Computed values

splitting of surface-bound SiI₂CH₃ into surface-bound CH₃ and SiI₂ on the Si-terminated (210) face of HfSi (b shortest, a longest) by optB88-vdW//rev-vdW-DF2 (remark: not checked against measurements) => reaction energy (each species adsorbed separately) 0.75 eV
acetylacetone (enol) adsorbed on bare monoclinic ZrO2(001), coverage 0.93 per nm², reacted: split into C5H7O2 (on Zr) and H (on O), 1 O-H bond opened by RPBE-D3//r2SCAN+rVV10 (remark: the surface is metastable, as it has a lower form; other products may be lower) => reactive adsorption energy from the gas (negative if exothermic) -2.91 eV
amorphous InGaO_x (In/Ga = 1/2), O atom (bonded to 3 In and 1 Ga; 3.94 Å from the defect) at interstitial H (charge +1; as a hydroxyl; nearest metals Ga at 2.3 Å, In at 2.7 Å, Ga at 3.1 Å, In at 3.3 Å and Ga at 3.3 Å) by LAK on r2SCAN geometries (remark: such values missed their lab check; a learned potential made the glass) => quadrupole coupling C_Q of ¹⁷O 3.43 MHz
amorphous InZnO_x (In/Zn = 1/3), O atom (bonded to 1 In and 3 Zn; 3.84 Å from the defect) at two interstitial H from a split H2 (charge 0; as one H on metal and a hydroxyl; the metals nearest to either H are Zn at 1.6 Å, Zn at 2.3 Å, Zn at 2.4 Å, Zn at 2.4 Å and Zn at 2.6 Å) by r2SCAN (remark: such values missed their lab check; a learned potential made the glass) => quadrupole coupling C_Q of ¹⁷O 2.03 MHz, field-gradient asymmetry η 0.74
alpha-Al₂O₃ in R-3c, cobalt substituting for aluminum (Co_Al), charge +1, spin 1/2, about C3 symmetry, nucleus: O with 4 Al at 1.84 to 1.98 Å, 3.52 Å from the atom with the most spin, mean of 3 alike by HSE06 => principal ¹⁷O hyperfine value (smallest in size) -0.11 MHz, principal ¹⁷O hyperfine value (middle in size) -0.18 MHz, principal ¹⁷O hyperfine value (largest in size) -1.49 MHz, core-polarization part of the isotropic ¹⁷O hyperfine coupling 0.18 MHz
HfSiO4 in I41/amd, vacancy of Si, charge +2, spin 2, about Cs symmetry, nucleus: Hf with 8 O at 2.06 to 2.30 Å, 4.68 Å from the atom with the most spin by r2SCAN on HSE06 geometries (remark: a lower, rearranged state exists; the state is in doubt; the isotropic part lacks core polarization) => isotropic ¹⁷⁷Hf hyperfine coupling a -7.18 MHz, axial ¹⁷⁷Hf hyperfine coupling b (A∥ = a + 2b) 0.37 MHz
bare zinc-blende ZnS(110), C atom (bonded to 3 H and Si; one of 3 alike) of intact adsorbed SiMe3(NMe2), coverage 0.82 per nm² by r2SCAN on r2SCAN+rVV10 geometries => Bader charge of C (ground state) -0.75 e, Bader charge of C (with the core hole, counting its charge) -1.41 e, adsorbate's gain of Bader electrons with the core hole (which overstates the charge transfer) 0.09, range of the initial-state C 1s shifts over the like atoms (highest less lowest) 0.22 eV
zinc-blende CdTe in F-43m, interstitial Mo by DD-RSH-CAM (remark: a lower state may be missing; a further charge may be stable; this method missed its lab check) => lowest stable charge 0.00 e
Mg/Nb-codoped Hf₀.₅Zr₀.₅O₂ in the antipolar Pbca phase, 6.25 cation% Mg and 12.5 cation% Nb, fully relaxed, single Hf₁₃Zr₁₃Nb₄Mg₂O₆₄ SQS by HSE06 on r2SCAN+rVV10 geometries (remark: not checked against measurements) => theoretical band gap (counting any defect levels) 4.18 eV
gas-phase abstraction MoHCp(CO)3 + CH3 → MoCp(CO)3 + CH4 by transition-state theory with Eckart tunneling on PW6B95-D3(BJ)//ωB97X-D3(BJ) (remark: not checked against measurements; overstated, as the saddle lies below the reactants) => log10 of the rate constant in cm³ molecule⁻¹ s⁻¹ (100 °C, high-pressure limit) -12.3, log10 of the rate constant in cm³ molecule⁻¹ s⁻¹ (200 °C, high-pressure limit) -12.3, log10 of the rate constant in cm³ molecule⁻¹ s⁻¹ (300 °C, high-pressure limit) -12.3, log10 of the rate constant in cm³ molecule⁻¹ s⁻¹ (400 °C, high-pressure limit) -12.3
4H-SiC, magnesium substituting for silicon next to chlorine substituting for carbon (Mg_Si–Cl_C), 4H polytype, 0 charge state, C1 symmetry by r2SCAN => mean distance from Mg to 3 C neighbours (for the defect's Mg) 2.019 Å, net spin moment 1 μB
wurtzite AlN in P6₃mc, missing aluminum atom next to gallium substituting for aluminum (v_Al–Ga_Al), charge 0, spin 3/2, about Cs symmetry, nucleus: Al with 4 N at 1.86 to 1.89 Å, 3.76 Å from the atom with the most spin, mean of 2 alike by r2SCAN on HSE06 geometries (remark: the isotropic part lacks core polarization) => isotropic ²⁷Al hyperfine coupling a -8.35 MHz, axial ²⁷Al hyperfine coupling b (A∥ = a + 2b) 0.38 MHz